Computed values

HSE06 ΔSCF on r2SCAN geometries run on a-In-Ga-O (cation ratio In:Ga = 1:5), Ga atom (neighbours O at 1.90, 1.91, 1.92, 1.93 and 1.96 Å; nearest metal Ga at 2.89 Å), defect-free, quenched sample 8 (remark: not checked against measurements; a learned potential made the glass) finished: Ga 2p core-level binding energy shift relative to the Ga average in the defect-free film = -0.23 eV
r2SCAN ΔSCF run on a-In-Ga-O (cation ratio In:Ga = 1:2), Ga atom (neighbours O at 1.83, 1.91 and 2.02 Å; H at 1.55 Å; nearest metal Ga at 2.92 Å; 1.55 Å from the defect) at an O vacancy holding two H (charge 0; as two H on metals; the missing O was bonded to 3 Ga; nearest metals Ga at 1.9 Å, Ga at 2.3 Å, Ga at 2.7 Å, Ga at 3.0 Å and Ga at 3.3 Å) (remark: not checked against measurements; a learned potential made the glass; includes a lasting rearrangement of the glass) finished: Ga 2p core-level binding energy shift relative to the Ga average in the defect-free film = -0.24 eV
r2SCAN ΔSCF run on amorphous Ga-Zn oxide (Ga:Zn = 1:1), Ga atom (neighbours O at 1.86, 1.88 and 1.89 Å; H at 1.56 Å; nearest metal Ga at 3.03 Å; 1.56 Å from the defect) at an O vacancy holding one H (charge -1; as H on metal; the missing O was bonded to 2 Ga and 1 Zn; nearest metals Ga at 1.7 Å, Ga at 2.0 Å, Zn at 2.2 Å, Ga at 3.6 Å and Ga at 3.6 Å) (remark: not checked against measurements; a learned potential made the glass; metals trap two of the electrons; without the cell's charged background, about 0.2 eV higher per unit of positive charge) finished: Ga 2p core-level binding energy shift relative to the Ga average in the defect-free film = -0.22 eV
r2SCAN ΔSCF run on amorphous InGaZnO_x (In/Ga/Zn molar ratio 1/4/1), Ga atom (neighbours O at 1.86, 1.87 and 1.90 Å; H at 1.55 Å; nearest metal Zn at 2.96 Å; 1.55 Å from the defect) at an O vacancy holding one H (charge +1; as H on metal; the missing O was bonded to 1 In and 3 Ga; nearest metals Ga at 1.9 Å, Ga at 2.1 Å, Ga at 2.5 Å, In at 2.5 Å and Ga at 3.2 Å) (remark: not checked against measurements; a learned potential made the glass; without the cell's charged background, about 0.2 eV higher per unit of positive charge) finished: Ga 2p core-level binding energy shift relative to the Ga average in the defect-free film = 0.35 eV
r2SCAN ΔSCF on HSE06 geometries run on SiO2 on the polar faces of GaN, Ga atom (bonded to 3 N at 1.97 to 2.00 Å and 1 Ga at 2.66 Å; 1.8 Å from the defect's centre; 3.6 Å into the GaN from the interface at the Ga face (0001) of GaN) at an N vacancy (charge -1; 3.9 Å into the GaN from the interface at the Ga face (0001) of GaN) in a stack (remark: atoms' shifts narrowly missed their lab check; one small model of the interface) finished: Ga 2p CLS vs. the same atom with the defect absent = -0.75 eV
LAK ΔSCF on r2SCAN geometries run on a-In-Ga-O (cation ratio In:Ga = 1:1), Ga atom (with a share of the trapped electrons; neighbours O at 1.89, 1.93 and 1.96 Å; nearest metal In at 2.77 Å; 1.69 Å from the defect) at an O vacancy with one H 3.2 Å away (charge -1; as H on metal; the missing O was bonded to 3 In and 1 Ga; the metals nearest to the vacant site are Ga at 1.7 Å, In at 1.8 Å, In at 2.5 Å, Ga at 3.6 Å and Ga at 3.7 Å) (remark: not checked against measurements; a learned potential made the glass; metals trap two of the electrons, and in HSE06 such forms are almost never as stable as charge +1; without the cell's charged background, about 0.2 eV higher per unit of positive charge) finished: Ga 2p core-level binding energy shift relative to the Ga average in the defect-free film = -0.48 eV
HSE06 ΔSCF on r2SCAN geometries run on monoclinic Ga2O3, Hg at the Ga position (Hg_Ga), charge -1, on the Ga site with 6 O at 1.94 to 2.07 Å, atom: Ga with 6 O at 1.90 to 2.06 Å, 3.1 Å from the defect (remark: such values missed their lab check, which had only other elements) finished: gallium 2p core-electron binding energy minus its value at the same site in the defect-free lattice = -0.53 eV, Ga 2p core-level shift with respect to the site-averaged pristine bulk value = -0.57 eV
r2SCAN ΔSCF on HSE06 geometries run on Al2O3 on In0.5Ga0.5As(001) with cation termination, Ga atom (bonded to 2 O at 1.84 to 1.85 Å and 2 As at 2.42 to 2.46 Å; 1.9 Å from the defect's centre; 0.9 Å into the In0.5Ga0.5As from the interface) at an O vacancy (charge +2; at the interface) in a stack (remark: atoms' shifts narrowly missed their lab check; one small model of the interface; the alloy is an ordered stand-in) finished: Ga 2p CLS vs. the same atom with the defect absent = 0.44 eV
r2SCAN ΔSCF on HSE06 geometries run on coherently strained Al0.25Ga0.75N on GaN(0001), Ga atom (bonded to 3 N at 1.93 to 1.94 Å; 2.0 Å from the defect's centre; 3.6 Å into the GaN from the interface at the Ga face (0001) of GaN) at an N vacancy (charge +1; 4.2 Å into the GaN from the interface at the Ga face (0001) of GaN) in a stack (remark: atoms' shifts narrowly missed their lab check; one small model of the interface; the alloy is an ordered stand-in) finished: Ga 2p XPS peak shift towards higher binding energy from the mean peak position inside defect-free GaN = 0.55 eV
HSE06 ΔSCF on r2SCAN geometries run on a-Ga-Zn-O (cation ratio Ga:Zn = 1:2), Ga atom (with a share of the trapped electrons; neighbours O at 1.90, 1.93, 2.16 and 2.19 Å; nearest metal Zn at 2.78 Å; 1.78 Å from the defect) at an O vacancy with one H 2.4 Å away (charge -1; as H on metal; the missing O was bonded to 1 Ga and 3 Zn; the metals nearest to the vacant site are Zn at 1.6 Å, Ga at 1.8 Å, Zn at 2.0 Å, Zn at 2.5 Å and Zn at 3.5 Å) (remark: not checked against measurements; a learned potential made the glass; metals trap two of the electrons, and in HSE06 such forms are almost never as stable as charge +1; without the cell's charged background, about 0.2 eV higher per unit of positive charge) finished: Ga 2p core-level binding energy shift relative to the Ga average in the defect-free film = -0.24 eV
r2SCAN ΔSCF on HSE06 geometries run on a-HfO2/a-InGaZn4O7 stack, Ga atom (bonded to 3 O at 1.92 to 1.99 Å and 1 Hf at 3.13 Å; 1.5 Å from the defect's centre; 0.5 Å into the amorphous InGaZn4O7 from the interface) at an O vacancy (charge 0; 0.6 Å into the amorphous InGaZn4O7 from the interface) in a stack (remark: atoms' shifts narrowly missed their lab check; one small model of the interface) finished: Ga 2p CLS vs. the same atom with the defect absent = -0.77 eV
PBEsol ΔSCF on HSE06 geometries run on Si3N4 on polar-face GaN, Ga atom (bonded to 3 N at 1.96 to 2.09 Å and 1 Ga at 2.65 Å; 1.8 Å from the defect's centre; 6.2 Å into the GaN from the interface at the Ga face (0001) of GaN) at an N vacancy (charge -1; 6.0 Å into the GaN from the interface at the N face (000-1) of GaN) in a stack (remark: atoms' shifts narrowly missed their lab check; one small model of the interface) finished: Ga 2p XPS peak shift towards higher binding energy from the mean peak position inside defect-free GaN = -0.75 eV, Ga 2p binding energy shift due to initial-state effects, relative to the line averaged over the GaN interior before the defect is introduced = -0.27 eV, Ga 2p final-state shift vs. the average peak position in the interior of the pristine GaN = -0.48 eV